Simulation summary

Q: What does r2SCAN give for Co5Pd3 (#139)?
A: The formation energy per atom is 0.05 eV per atom.

Task: estimate the r2SCAN result for Zr2ScRhCu2Al3 (#38).
Answer: formation energy per atom -0.64 eV per atom

Task: estimate the HSE06 result for Zr2V3Ir (#194) (remark: doubtful: it includes the strain energy of another functional's geometry).
Answer: formation energy per atom -0.48 eV per atom

Task: estimate the WC result for Rb2BaCd2S4 (C2/m) (remark: doubtful: it includes the strain energy of another functional's geometry).
Answer: formation energy per atom -1.17 eV per atom

Task: estimate the HSE06 result for B2NP (#26).
Answer: formation energy per atom -0.39 eV per atom

Q: What does r2SCAN-L give for NbPt2Pd6 (#12) (remark: doubtful: it includes the strain energy of another functional's geometry)?
A: The formation energy per atom is -0.31 eV per atom.

Q: What does r2SCAN+D3(BJ) give for V5Al (#65)?
A: The formation energy per atom is -0.13 eV per atom.

Q: What does PBEsol give for Hf3Ni2Si4 (#12)?
A: The formation energy per atom is -0.85 eV per atom.

Task: estimate the PET-MAD-S 1.6 (machine-learned potential) result for Y2Sb (P4/nmm).
Answer: formation energy per atom -0.97 eV per atom

Task: estimate the vdW-DF-cx result for MgS (#136) (remark: doubtful: it includes the strain energy of another functional's geometry).
Answer: formation energy per atom -1.51 eV per atom
In experiments on MgS (Fm-3m), the formation enthalpy is -347 kJ/mol (298 K).

Q: What does vdW-DF-C09 give for Fe3CoNi (#99) (remark: doubtful: it includes the strain energy of another functional's geometry)?
A: The formation energy per atom is 0.03 eV per atom.

Task: estimate the MACE-MPA-0 (machine-learned potential) result for PbCu2O2 (#141).
Answer: formation energy per atom -0.76 eV per atom

Task: estimate the MACE-MPA-0+D3(BJ) (machine-learned potential) result for MgCd3Te4 (P-43m).
Answer: formation energy per atom -0.46 eV per atom

Task: estimate the MS-PBEl result for In2SeS4 (C2/m) (remark: doubtful: it includes the strain energy of another functional's geometry).
Answer: formation energy per atom -0.23 eV per atom

Task: estimate the r2SCAN result for ScTiCo4Ga6 (#38).
Answer: formation energy per atom -0.29 eV per atom

Q: What does PBEsol+D3 give for Ga3N2P (#36) (remark: doubtful: it includes the strain energy of another functional's geometry)?
A: The formation energy per atom is -0.55 eV per atom.

Task: estimate the MACE-MPA-0 (machine-learned potential) result for Mg2SnO4 (#36).
Answer: formation energy per atom -2.33 eV per atom

Task: estimate the SevenNet-l3i5 (machine-learned potential) result for RhPt2B (#59).
Answer: formation energy per atom -0.21 eV per atom

Task: estimate the r2SCAN+D3(BJ) result for a freestanding sheet of Hf3S4Te2 (#12) (1-layer-thick film).
Answer: formation energy per atom -1.49 eV per atom

Q: What does BEEF-vdW give for Hf2MoPtSi2 (#31) (remark: doubtful: it includes the strain energy of another functional's geometry)?
A: The formation energy per atom is -0.81 eV per atom.

Q: What does r2SCAN give for ScInO3 (#148)?
A: The formation energy per atom is -2.76 eV per atom.

Q: What does PBEsol+D3(BJ)-ATM+SOC give for UMoC2 (#62) (remark: doubtful: it includes the strain energy of another functional's geometry)?
A: The formation energy per atom is -0.35 eV per atom.

Task: estimate the optB88-vdW result for TiGa3O6 (R3) (remark: doubtful: it includes the strain energy of another functional's geometry).
Answer: formation energy per atom -2.26 eV per atom

Q: What does HSE06 give for Sc5Sb4Bi (Immm) (remark: doubtful: it includes the strain energy of another functional's geometry)?
A: The formation energy per atom is -1.09 eV per atom.